Relaxed structures from a DFT study of interstitial F near the interface of HfO2/SiO2 on Si(001) (model 2)

They can include metastable forms and reference structures, such as a clean host or a free molecule. Learned potentials proposed many of the starting structures, and made any amorphous part.

A periodic cell (FH4Hf33O130Si122, charge -1), relaxed in r2SCAN:
290
Lattice="10.8885 0 0 0 10.8885 0 -0.2638 -0.329 39.0348" pbc="T T T"
O 7.933 7.965 0.198
O 2.739 8.024 0.264
O 2.651 2.555 0.399
Si 9.025 9.14 0.547
Si 7.39 1.6 0.599
Si 1.637 6.855 0.573
Si 1.548 1.406 0.735
Si 8.978 3.424 0.702
Si 6.803 6.876 0.672
Si 3.828 9.159 0.732
Si 3.744 3.674 0.838
Si 10.769 7.984 1.729
Si 5.474 2.468 1.841
Si 8.004 5.215 1.881
Si 10.754 2.514 1.964
Si 2.648 10.698 2.027
Si 8.092 10.731 2.024
Si 2.604 5.29 2.072
Si 5.353 8.023 2.093
Si 9.441 6.606 3.186
Si 4.082 1.167 3.299
Si 1.192 3.92 3.344
Si 6.686 3.883 3.305
Si 1.203 9.307 3.255
Si 9.503 1.124 3.385
Si 4.006 6.609 3.402
Si 6.691 9.422 3.395
Si 2.653 2.545 4.622
Si 8.099 7.977 4.617
Si 8.082 2.527 4.656
Si 5.352 5.22 4.713
Si 10.74 5.287 4.674
Si 2.586 7.984 4.661
Si 10.827 10.649 4.718
Si 5.332 10.729 4.762
Si 1.313 1.165 6.009
Si 9.412 3.899 6.035
Si 1.244 6.621 6.029
Si 6.732 6.616 6.007
Si 3.946 9.334 6.049
Si 9.432 9.311 6.05
Si 6.724 1.2 6.06
Si 3.973 3.884 6.057
Si 5.362 2.547 7.417
Si 10.814 2.526 7.354
Si 2.608 5.265 7.392
Si 8.061 5.262 7.396
Si 5.339 7.96 7.368
Si 10.792 7.962 7.411
Si 2.62 10.703 7.417
Si 8.066 10.696 7.394
Si 4.002 1.169 8.748
Si 9.442 1.18 8.731
Si 1.257 3.893 8.742
Si 6.698 9.316 8.737
Si 6.714 3.922 8.783
Si 3.976 6.621 8.763
Si 9.422 6.607 8.761
Si 1.252 9.333 8.77
Si 2.646 2.544 10.08
Si 8.122 2.569 10.115
Si 10.767 5.236 10.108
Si 5.337 5.27 10.137
Si 2.623 7.99 10.143
Si 8.058 7.964 10.114
Si 5.347 10.679 10.091
Si 10.741 10.669 10.102
Si 1.249 1.164 11.359
Si 6.748 1.156 11.385
Si 3.998 3.882 11.482
Si 1.213 6.606 11.456
Si 6.711 6.621 11.504
Si 9.383 9.318 11.509
Si 4.003 9.357 11.505
Si 9.455 3.923 11.557
Si 0.001 2.494 12.801
Si 5.427 2.479 12.761
Si 2.586 5.256 12.788
Si 8.019 10.725 12.838
Si 2.57 10.755 12.76
Si 8.033 5.275 12.93
Si 10.725 7.926 12.863
Si 5.399 8.018 12.875
Si 3.95 1.236 14.09
Si 9.472 1.167 14.12
Si 3.978 6.613 14.105
Si 1.243 9.347 14.098
Si 1.349 3.828 14.217
Si 6.706 3.795 14.245
Si 6.647 9.468 14.321
Si 9.327 6.674 14.366
Si 4.937 4.883 15.321
Si 3.367 3.104 15.423
Si 10.523 4.906 15.372
Si 2.781 8.159 15.383
Si 10.631 10.522 15.445
Si 4.858 10.529 15.544
Si 8.357 2.641 15.55
Si 8.258 8.448 15.699
O 9.404 3.843 15.909
O 3.853 9.283 15.912
O 9.511 9.452 16.021
H 0.393 0.271 16.622
H 5.237 5.228 16.741
O 0.469 5.295 16.692
O 2.04 7.476 16.658
O 8.035 1.869 16.948
O 5.043 0.397 16.983
O 3.781 2.704 16.988
O 7.526 8.304 17.174
Si 1.177 6.436 17.532
Si 4.631 1.677 17.91
O -0.024 7.257 18.225
Si 7.586 1.438 18.453
O 2.158 5.591 18.51
O 7.526 10.69 18.502
O 6.066 2.061 18.601
Si 7.554 9.078 18.613
O 3.881 7.419 19.042
O 3.562 1.478 19.135
O 8.887 8.604 19.396
O 4.162 9.96 19.389
O 6.31 8.505 19.51
O 8.633 1.992 19.558
Si 10.312 7.86 19.61
Si 3.084 6.159 19.696
Si 4.729 8.529 19.858
Si 3.624 0.322 20.238
O 4.209 5.157 20.236
O 0.557 8.75 20.264
O 10.431 3.789 20.564
O 9.911 6.588 20.595
Si 9.631 2.377 20.825
O 6.806 5.727 20.815
O 2.215 -0.132 20.944
O 2.015 6.535 20.882
O 10.735 1.148 21.014
Si 5.411 5.076 21.321
O 4.199 8.346 21.395
O 4.577 0.707 21.463
O 5.528 3.529 21.728
Hf 1.947 8.482 21.69
Hf 0.239 5.203 21.844
Hf 8.241 6.668 21.767
O 6.953 10.489 21.806
Si 1.016 0.53 21.94
O 8.754 2.417 22.196
O 9.046 8.686 22.267
Si 5.615 0.208 22.564
O 6.764 7.924 22.599
Si 7.612 9.327 22.73
O 0.666 9.983 22.667
O 9.206 5.389 22.843
O 5.052 5.747 22.806
O 0.55 7.304 22.922
O 1.673 1.541 22.97
O 0.012 3.651 23.056
O 2.046 4.985 23.106
O 5.993 1.46 23.535
O 2.855 8.186 23.502
Hf 4.875 7.745 23.62
O 5.221 9.921 23.623
Hf 5.381 3.541 23.681
Hf 9.12 3.307 23.941
Hf 10.37 8.805 23.972
Hf 1.627 3.172 24.169
O 7.895 9.907 24.217
O 7.206 3.971 24.275
O 3.672 2.813 24.393
Hf 1.97 6.526 24.439
O 8.952 7.63 24.857
O 3.819 6.581 25.14
O 6.138 7.557 25.232
Hf 6.638 0.442 25.321
O 8.275 1.855 25.273
O -0.1 2.408 25.252
O 0.628 5.216 25.294
O -0.076 10.233 25.352
O 0.654 7.813 25.554
O 5.246 4.415 25.852
O 9.101 4.457 25.918
Hf 9.962 6.3 26.077
O 5.833 2.02 26.226
O 2.057 3.433 26.189
Hf 9.794 0.855 26.337
Hf 7.561 8.597 26.331
Hf 7.186 3.641 26.436
O 5.656 10.068 26.461
Hf 3.913 2.815 26.555
O 8.18 10.54 26.616
Hf 5.23 6.329 26.727
Hf 1.065 9.37 27.015
Hf 0.248 3.708 27.084
O 3.343 1.054 27.269
O 2.962 9.006 27.289
O 9.081 7.663 27.353
O 6.881 5.269 27.54
O 9.768 2.332 27.726
O -0.159 5.572 27.836
O 6.41 7.786 27.777
O 0.12 0.046 27.86
O 3.774 6.321 28.026
Hf 4.47 10.261 28.192
O 7.302 2.864 28.348
O 3.876 3.545 28.448
O 0.767 8.074 28.477
O 1.153 2.712 28.583
O 6.433 10.157 29.124
Hf 2.744 7.675 29.156
O 4.751 1.039 29.337
Hf 2.866 1.822 29.318
Hf 9.917 7.173 29.252
O 2.599 10.544 29.414
Hf 10.558 1.374 29.523
O 4.454 8.612 29.537
O 8.685 0.691 29.591
Hf 6.709 1.323 29.599
Hf 7.15 4.551 29.584
O 8.881 5.485 29.723
Hf 6.426 8.187 29.796
O 8.571 8.501 29.915
O 5.852 6.046 29.973
Hf 4.098 4.671 30.189
O 5.735 3.181 30.363
O 2.667 6.029 30.375
O 1.42 1.339 30.674
O 10.602 10.485 30.873
O 2.948 3.203 30.971
O 10.61 6.662 31.038
O 1.89 8.345 30.966
O 10.388 2.884 31.078
Hf 8.626 10.307 31.24
Hf 1.868 10.311 31.32
O 7.171 1.134 31.524
O 7.842 3.939 31.451
Hf 9.707 4.824 31.598
O 6.945 9.06 31.652
O 3.711 10.253 32.034
Hf 1.524 6.694 32.145
Hf 1.239 2.786 32.187
O 4.925 4.674 32.219
O 0.862 4.762 32.23
Hf 6.229 2.835 32.41
O 5.703 7.209 32.698
O 1.635 0.812 33.077
O 4.977 1.422 33.081
O 3.215 6.473 33.142
Si 6.487 8.549 33.132
Si 4.723 5.991 33.177
O 8.902 10.428 33.224
Si 4.49 -0.098 33.341
O 9.153 5.384 33.383
O 0.642 7.697 33.598
O 5.642 9.738 33.788
O 0.617 2.927 34.111
O 7.771 8.294 34.096
O 6.672 3.463 34.234
O 3.457 -0.199 34.613
Si 2.199 0.798 34.613
Si 8.703 9.573 34.577
O 5.189 5.635 34.658
F 2.861 2.195 35.021
Si 9.1 5.426 34.991
Si 0.119 7.794 35.107
O 10.141 9.166 35.228
Si 6.308 4.639 35.255
Si 0.436 3.654 35.526
O 9.934 6.677 35.547
O 9.78 4.111 35.644
O 7.615 5.512 35.605
O 1.112 0.353 35.716
O 1.436 4.928 35.697
O 7.893 10.283 35.814
O 1.385 7.561 36.129
O 5.587 4.205 36.64
Si 1.869 6.113 36.707
O 0.685 2.668 36.805
O 9.627 0.939 36.925
Si 0.342 1.099 36.926
O 3.483 6.048 36.923
Si 8.421 -0.085 37.243
Si 4.659 5.138 37.573
O 7.225 0.664 38.085
O 1.104 5.859 38.146
O 9.028 9.601 38.181
O 0.846 0.464 38.334
H 9.113 3.452 38.35
O 5.657 6.106 38.419
O 3.944 4.073 38.528
H 4.2 9.424 38.563

A periodic cell (FH4Hf33O130Si122, charge -1), relaxed in r2SCAN:
290
Lattice="10.8885 0 0 0 10.8885 0 -0.2638 -0.329 39.0348" pbc="T T T"
O 7.935 7.952 0.213
O 2.658 2.544 0.347
O 2.704 8.054 0.278
Si 7.335 1.596 0.615
Si 1.624 6.869 0.607
Si 9.003 9.148 0.551
Si 1.558 1.397 0.724
Si 8.952 3.413 0.698
Si 6.816 6.85 0.678
Si 3.821 9.168 0.734
Si 3.739 3.688 0.768
Si 10.755 8.003 1.739
Si 5.449 2.5 1.841
Si 10.754 2.514 1.94
Si 8.01 5.208 1.902
Si 2.656 10.71 2.038
Si 8.078 10.739 2.031
Si 2.613 5.286 2.056
Si 5.348 8.013 2.075
Si 9.441 6.615 3.196
Si 4.078 1.188 3.305
Si 1.193 3.921 3.328
Si 6.677 3.892 3.315
Si 1.201 9.32 3.258
Si 9.503 1.133 3.377
Si 4.006 6.608 3.397
Si 6.682 9.417 3.39
Si 2.646 2.558 4.626
Si 8.095 7.985 4.622
Si 8.082 2.534 4.654
Si 5.351 5.233 4.722
Si 10.749 5.295 4.669
Si 2.587 7.99 4.656
Si 10.825 10.663 4.719
Si 5.333 10.738 4.756
Si 1.31 1.177 6.013
Si 9.413 3.911 6.031
Si 1.248 6.631 6.03
Si 6.731 6.628 6.014
Si 3.945 9.345 6.045
Si 9.43 9.323 6.05
Si 6.727 1.207 6.059
Si 3.97 3.896 6.062
Si 10.813 2.542 7.357
Si 5.364 2.558 7.416
Si 2.611 5.28 7.398
Si 8.066 5.274 7.397
Si 5.339 7.976 7.371
Si 10.794 7.976 7.41
Si 2.621 10.715 7.416
Si 8.069 10.709 7.398
Si 4.004 1.181 8.748
Si 9.444 1.195 8.736
Si 1.258 3.908 8.745
Si 6.7 9.331 8.74
Si 6.717 3.935 8.784
Si 3.979 6.637 8.768
Si 9.426 6.621 8.761
Si 1.254 9.348 8.773
Si 2.65 2.56 10.08
Si 8.125 2.586 10.12
Si 5.343 5.287 10.139
Si 10.772 5.254 10.111
Si 2.627 8.007 10.148
Si 8.063 7.981 10.115
Si 5.351 10.696 10.094
Si 10.747 10.687 10.107
Si 1.254 1.185 11.366
Si 6.751 1.174 11.39
Si 4.002 3.899 11.484
Si 1.217 6.623 11.461
Si 6.718 6.64 11.506
Si 9.387 9.336 11.513
Si 4.008 9.376 11.509
Si 9.46 3.942 11.562
Si 0.01 2.521 12.809
Si 5.431 2.499 12.765
Si 2.593 5.274 12.793
Si 8.025 10.745 12.842
Si 2.578 10.777 12.765
Si 8.041 5.298 12.935
Si 10.731 7.946 12.867
Si 5.409 8.039 12.879
Si 9.48 1.19 14.121
Si 3.957 1.258 14.098
Si 3.989 6.631 14.105
Si 1.252 9.367 14.1
Si 6.713 3.818 14.246
Si 1.358 3.854 14.232
Si 6.654 9.491 14.328
Si 9.336 6.697 14.374
Si 4.945 4.903 15.328
Si 3.375 3.124 15.436
Si 10.535 4.936 15.393
Si 2.791 8.176 15.382
Si 10.642 10.547 15.445
Si 8.364 2.666 15.55
Si 4.864 10.552 15.555
Si 8.267 8.473 15.706
O 9.412 3.867 15.908
O 3.861 9.302 15.909
O 9.522 9.478 16.015
H 0.406 0.297 16.62
O 0.463 5.328 16.721
H 5.25 5.252 16.744
O 2.057 7.481 16.65
O 8.034 1.897 16.943
O 5.036 0.419 16.995
O 3.778 2.721 17.001
O 7.538 8.335 17.177
Si 1.181 6.475 17.551
Si 4.632 1.698 17.928
O -0.005 7.329 18.224
Si 7.594 1.472 18.455
O 2.153 5.643 18.545
O 7.536 10.725 18.494
O 6.072 2.089 18.601
Si 7.566 9.113 18.619
O 3.879 7.473 19.082
O 3.574 1.509 19.163
O 8.908 8.653 19.392
O 4.184 9.998 19.411
O 8.64 2.042 19.55
O 6.322 8.535 19.505
Si 10.331 7.909 19.624
Si 3.075 6.218 19.733
Si 4.75 8.569 19.895
Si 3.627 0.346 20.263
O 4.194 5.211 20.27
O 0.576 8.791 20.287
O 10.444 3.842 20.556
O 9.932 6.616 20.579
Si 9.643 2.432 20.817
O 6.798 5.833 20.792
O 2.011 6.596 20.919
O 2.213 -0.104 20.955
O 10.733 1.187 20.991
Si 5.428 5.158 21.322
O 4.254 8.401 21.442
O 4.575 0.708 21.503
O 5.589 3.607 21.692
O 6.975 10.463 21.69
Hf 0.249 5.264 21.848
Hf 8.266 6.711 21.771
Hf 1.931 8.536 21.756
Si 1.003 0.57 21.932
O 8.766 2.474 22.186
O 9.116 8.649 22.208
Si 5.708 0.233 22.514
O 6.841 7.986 22.686
Si 7.73 9.384 22.656
O 0.648 10.044 22.692
O 5.091 5.817 22.816
O 1.672 1.593 22.936
O 9.241 5.458 22.863
O 0.019 3.69 23.03
O 0.566 7.401 22.983
O 2.032 5.068 23.121
O 6.146 1.505 23.421
O 2.919 8.239 23.544
Hf 5.467 3.512 23.637
Hf 4.924 7.751 23.664
O 5.419 10.013 23.693
Hf 9.151 3.334 23.947
O 8.214 10.127 24.009
Hf 1.644 3.231 24.112
Hf 10.353 8.915 24.08
O 3.694 2.816 24.244
O 7.258 4.018 24.265
Hf 1.949 6.603 24.489
O 8.936 7.771 25.007
Hf 6.751 0.402 25.213
O -0.095 2.437 25.227
O 3.814 6.579 25.178
O 8.312 1.867 25.271
O 0.609 5.257 25.305
O 6.144 7.555 25.329
O 0.109 10.297 25.437
O 0.644 7.857 25.623
O 5.243 4.402 25.779
O 9.114 4.488 25.943
O 5.857 1.996 26.02
O 2.081 3.433 26.107
Hf 9.962 6.367 26.139
Hf 9.839 0.855 26.338
Hf 3.946 2.739 26.344
Hf 7.184 3.628 26.416
Hf 7.476 8.574 26.543
O 5.765 10.08 26.459
O 8.259 10.478 26.53
Hf 5.171 6.301 26.767
Hf 0.227 3.719 27.006
O 3.382 0.984 27.196
O 3.13 8.822 27.221
Hf 1.225 9.464 27.186
O 6.838 5.265 27.501
O 8.955 7.552 27.527
O 9.72 2.339 27.73
O -0.128 5.56 27.848
O 0.037 0.036 27.93
O 6.218 7.812 27.908
Hf 4.536 10.124 28.14
O 3.966 3.549 28.179
O 3.791 6.258 28.226
O 7.192 2.796 28.303
O 1.134 2.604 28.401
O 0.749 8.018 28.462
Hf 2.94 1.984 29.098
O 6.51 10.127 29.123
O 2.345 10.031 29.199
Hf 9.959 7.087 29.319
Hf 2.701 7.795 29.304
O 4.595 0.841 29.404
Hf 10.57 1.412 29.532
Hf 7.177 4.466 29.572
Hf 6.579 1.292 29.664
O 8.917 5.416 29.689
O 4.463 8.653 29.707
O 8.623 0.839 29.897
Hf 4.123 4.877 29.881
O 5.969 6.054 29.944
Hf 6.365 8.127 30.006
O 5.543 3.249 30.246
O 8.575 8.386 30.184
O 2.723 3.536 30.448
O 1.658 1.285 30.504
O 2.809 6.19 30.566
O 10.619 10.466 30.794
O 10.615 2.845 31
O -0.086 6.354 30.968
O 1.762 8.298 31.127
Hf 8.67 10.212 31.245
Hf 1.764 10.263 31.239
O 7.902 3.76 31.275
Hf 9.745 4.602 31.503
O 6.605 1.216 31.581
O 6.775 9.343 31.761
O 4.818 4.815 32.043
Hf 1.747 2.759 32.078
O 3.553 10.397 32.168
Hf 5.537 2.778 32.34
Hf 1.575 6.525 32.264
O 5.646 7.315 32.322
O 0.979 4.569 32.541
O 3.621 2.365 32.588
O 1.185 0.677 32.937
Si 4.772 6.086 33.036
Si 6.269 8.604 33.122
O 9.099 5.291 33.237
O 8.953 10.325 33.233
O 3.276 6.539 33.334
Si 4.21 -0.266 33.594
O 0.53 7.536 33.614
F 5.334 0.877 33.762
O 5.1 9.322 33.98
O 6.277 3.344 34.077
O 7.524 8.357 34.117
O 5.637 5.873 34.387
Si 1.658 0.855 34.462
O 1.617 2.531 34.519
Si 8.612 9.505 34.582
O 3.092 0.141 34.708
Si 9.248 5.067 34.807
O 10.197 3.754 35.056
Si 6.321 4.575 35.079
Si -0.001 7.576 35.111
O 9.931 8.875 35.287
O 9.975 6.307 35.538
Si 0.802 3.501 35.584
O 7.835 4.865 35.562
O 0.689 0.359 35.662
O 1.636 4.845 35.814
O 7.899 10.357 35.797
O 1.285 7.493 36.138
O 5.435 4.338 36.417
Si 1.896 6.132 36.769
Si 0.195 1.087 37.022
O 0.695 2.629 36.953
O 3.507 6.2 36.992
O 9.482 1.052 37.148
Si 8.317 -0.065 37.279
Si 4.662 5.189 37.525
O 7.078 0.621 38.109
O 1.115 5.843 38.186
O 8.951 9.599 38.167
O 0.826 0.396 38.344
H 9.063 3.491 38.354
O 3.954 4.071 38.443
O 5.74 6.034 38.395
H 4.183 9.426 38.557

A periodic cell (FH4Hf33O130Si122, charge -1), relaxed in r2SCAN:
290
Lattice="10.8885 0 0 0 10.8885 0 -0.2638 -0.329 39.0348" pbc="T T T"
O 7.933 7.995 0.209
O 2.701 8.106 0.305
O 2.661 2.587 0.372
Si 9.002 9.191 0.548
Si 7.35 1.644 0.616
Si 1.618 6.924 0.634
Si 8.965 3.457 0.713
Si 6.814 6.89 0.669
Si 1.566 1.439 0.755
Si 3.731 3.743 0.79
Si 3.822 9.216 0.756
Si 5.454 2.547 1.839
Si 10.748 8.051 1.757
Si 8.01 5.252 1.904
Si 10.757 2.553 1.962
Si 8.077 10.779 2.032
Si 2.602 5.33 2.08
Si 5.351 8.047 2.08
Si 2.66 10.752 2.066
Si 9.437 6.655 3.207
Si 4.087 1.234 3.317
Si 6.68 3.931 3.32
Si 1.2 9.36 3.277
Si 9.501 1.165 3.388
Si 1.19 3.96 3.351
Si 4.007 6.647 3.41
Si 6.684 9.452 3.394
Si 2.648 2.594 4.641
Si 8.092 8.021 4.633
Si 8.08 2.568 4.663
Si 5.351 5.266 4.731
Si 10.742 5.331 4.684
Si 2.586 8.025 4.67
Si 10.822 10.698 4.735
Si 5.335 10.773 4.763
Si 1.31 1.211 6.026
Si 9.41 3.942 6.043
Si 1.247 6.663 6.042
Si 6.729 6.66 6.025
Si 6.727 1.238 6.07
Si 3.972 3.93 6.075
Si 3.946 9.38 6.054
Si 9.429 9.354 6.063
Si 5.362 2.586 7.427
Si 10.81 2.572 7.368
Si 2.608 5.309 7.41
Si 8.061 5.303 7.408
Si 5.336 8.006 7.381
Si 10.791 8.004 7.422
Si 2.619 10.744 7.428
Si 8.067 10.737 7.41
Si 9.443 1.221 8.747
Si 4.003 1.207 8.76
Si 1.256 3.935 8.757
Si 6.715 3.96 8.795
Si 9.424 6.646 8.773
Si 3.977 6.664 8.778
Si 1.253 9.373 8.783
Si 6.698 9.358 8.752
Si 2.646 2.582 10.091
Si 8.121 2.608 10.131
Si 5.338 5.31 10.149
Si 10.767 5.276 10.124
Si 8.059 8.003 10.126
Si 5.347 10.719 10.106
Si 10.743 10.709 10.117
Si 2.623 8.03 10.159
Si 1.251 1.203 11.375
Si 6.748 1.196 11.402
Si 3.998 3.919 11.494
Si 1.215 6.644 11.472
Si 6.714 6.659 11.517
Si 4.005 9.396 11.522
Si 9.383 9.357 11.523
Si 9.456 3.961 11.573
Si 2.573 -0.094 12.777
Si 0.003 2.533 12.818
Si 5.426 2.518 12.777
Si 2.587 5.29 12.803
Si 8.034 5.312 12.945
Si 10.727 7.965 12.876
Si 5.402 8.054 12.89
Si 8.02 10.763 12.853
Si 9.474 1.204 14.134
Si 3.954 1.272 14.11
Si 3.983 6.643 14.117
Si 1.248 9.382 14.11
Si 1.354 3.862 14.238
Si 6.707 3.832 14.261
Si 6.652 9.502 14.337
Si 9.334 6.709 14.379
Si 4.938 4.915 15.344
Si 10.528 4.942 15.393
Si 2.784 8.187 15.392
Si 3.37 3.133 15.454
Si 10.637 10.559 15.457
Si 8.357 2.676 15.567
Si 4.861 10.561 15.562
Si 8.266 8.479 15.712
O 9.404 3.879 15.918
O 3.857 9.311 15.914
O 9.518 9.487 16.024
H 0.399 0.309 16.633
O 0.47 5.33 16.713
O 2.047 7.498 16.661
H 5.244 5.267 16.759
O 5.03 0.423 17.002
O 8.028 1.905 16.959
O 3.77 2.725 17.018
O 7.538 8.327 17.181
Si 1.185 6.47 17.553
Si 4.623 1.696 17.942
O -0.008 7.303 18.238
Si 7.584 1.462 18.467
O 2.171 5.624 18.522
O 7.529 10.713 18.493
O 6.063 2.081 18.617
Si 7.566 9.102 18.624
O 3.894 7.446 19.074
O 3.566 1.491 19.174
O 8.904 8.638 19.399
O 4.165 9.972 19.41
O 6.321 8.523 19.508
O 8.622 2.017 19.573
Si 10.322 7.884 19.635
Si 3.091 6.187 19.718
Si 4.749 8.549 19.893
Si 3.617 0.322 20.269
O 4.209 5.18 20.257
O 0.565 8.774 20.29
O 10.428 3.803 20.569
O 9.919 6.586 20.583
Si 9.624 2.396 20.843
O 6.803 5.774 20.829
O 2.022 6.564 20.897
O 2.203 -0.122 20.963
O 10.707 1.144 21.012
Si 5.415 5.12 21.343
O 4.258 8.375 21.44
O 4.579 0.671 21.501
O 5.531 3.57 21.736
Hf 1.928 8.495 21.743
O 6.988 10.439 21.704
Hf 0.241 5.225 21.849
Hf 8.265 6.682 21.79
Si 0.99 0.538 21.946
O 8.749 2.444 22.213
O 9.132 8.616 22.235
Si 5.709 0.199 22.516
O 6.846 7.969 22.689
Si 7.75 9.359 22.668
O 0.656 10.01 22.715
O 5.063 5.808 22.815
O 1.642 1.569 22.948
O 9.232 5.432 22.892
O 0.575 7.349 22.926
O -0.007 3.658 23.042
O 2.027 5.003 23.092
O 6.137 1.468 23.437
O 2.912 8.209 23.536
Hf 4.917 7.73 23.646
Hf 5.409 3.452 23.681
O 5.411 9.981 23.694
Hf 9.136 3.317 23.971
O 8.214 10.114 24.024
Hf 1.615 3.202 24.133
Hf 10.404 8.892 24.121
O 3.654 2.716 24.286
O 7.219 3.965 24.277
Hf 1.935 6.552 24.448
O 8.924 7.761 25.017
Hf 6.757 0.359 25.21
O 3.802 6.546 25.154
O 8.283 1.843 25.323
O -0.121 2.406 25.258
O 0.607 5.18 25.284
O 6.148 7.488 25.314
O 0.606 7.756 25.493
O 0.16 10.286 25.521
O 5.191 4.32 25.801
O 5.799 1.912 26.043
O 9.091 4.468 25.957
O 2.065 3.407 26.125
Hf 9.977 6.342 26.1
Hf 9.827 0.824 26.382
Hf 3.831 2.491 26.386
Hf 7.133 3.564 26.4
O 5.789 9.994 26.426
Hf 7.488 8.505 26.515
O 8.261 10.423 26.554
Hf 5.141 6.226 26.705
O 2.863 0.765 26.966
Hf 0.238 3.693 27.034
O 3.21 8.677 27.306
Hf 1.487 9.834 27.287
O 6.818 5.22 27.497
O 8.905 7.431 27.528
O 9.727 2.333 27.764
O -0.067 5.584 27.84
O 6.148 7.832 27.904
O -0.015 0.069 28.027
O 3.815 3.324 28.175
O 3.78 6.075 28.162
Hf 4.694 9.886 28.156
O 7.244 2.752 28.294
O 0.792 8.165 28.389
O 1.125 2.601 28.487
O 4.729 0.914 28.805
Hf 2.807 1.651 29.119
O 2.479 10.321 29.143
Hf 10.047 7.089 29.247
Hf 2.692 7.624 29.178
O 6.515 10.056 29.229
Hf 7.201 4.48 29.492
Hf 6.543 1.264 29.628
Hf 10.507 1.428 29.601
O 8.961 5.348 29.726
O 4.423 8.516 29.75
Hf 4.062 4.7 29.793
O 5.952 5.991 29.902
O 8.566 0.838 29.994
Hf 6.36 8.015 30.04
O 5.591 3.24 30.121
O 8.565 8.286 30.135
O 2.85 3.249 30.513
O 2.698 6.007 30.455
O 1.482 1.238 30.597
O 10.595 10.379 30.806
O 1.761 8.25 30.892
O -0.134 6.412 30.989
O 10.546 2.892 31.078
Hf 8.677 10.099 31.2
O 7.725 3.835 31.421
Hf 1.717 10.192 31.413
O 6.393 1.222 31.578
Hf 9.764 4.688 31.582
O 6.783 9.293 31.716
O 3.627 -0.03 31.852
O 4.835 4.814 31.948
Hf 1.69 2.79 32.078
Hf 5.942 3.02 32.222
Hf 1.59 6.657 32.229
O 5.615 7.318 32.316
O 0.963 4.62 32.452
F 3.713 2.606 32.77
O 1.152 0.874 32.984
Si 4.773 6.045 32.987
Si 6.194 8.662 33.084
O 2.29 9.28 33.203
O 8.887 10.296 33.189
O 9.043 5.283 33.318
O 3.273 6.453 33.291
Si 3.613 10.21 33.346
O 0.346 7.296 33.614
O 5.003 9.486 33.772
O 6.28 3.219 34.16
O 7.381 8.431 34.162
O 5.665 5.769 34.307
O 3.248 0.405 34.545
Si 1.741 0.982 34.486
O 1.673 2.655 34.562
Si 8.548 9.525 34.568
Si 9.206 5.066 34.892
O 10.205 3.786 35.106
Si 6.289 4.504 35.111
Si -0.087 7.544 35.119
O 9.88 8.874 35.225
Si 0.817 3.566 35.633
O 7.792 4.797 35.626
O 0.832 0.419 35.704
O 9.867 6.324 35.658
O 7.904 10.413 35.792
O 1.621 4.924 35.85
O 1.224 7.541 36.119
O 5.347 4.365 36.418
Si 1.872 6.217 36.788
Si 0.253 1.127 37.039
O 0.723 2.681 36.994
O 3.488 6.292 37.006
O 9.537 1.069 37.11
Si 8.35 -0.019 37.27
Si 4.625 5.255 37.534
O 7.123 0.686 38.104
O 1.099 5.923 38.206
O 8.962 9.637 38.162
O 0.839 0.432 38.378
H 9.084 3.521 38.367
O 5.744 6.073 38.379
O 3.907 4.162 38.471
H 4.179 9.476 38.577
